formula  symmetry  system  method  volume per atom [A^3/atom]
C4H4As8  No. 14  4 GPa  PET-OMAD-S+D3(BJ) (machine-learned potential)  14
LaIr2GeSi  I4mm  -  AM05  18